LaDyAl2O6(010) surface (space group Pmn2_1) was studied in r2SCAN meta-GGA, where its surface energy per unit area equals 1.6 J/m^2.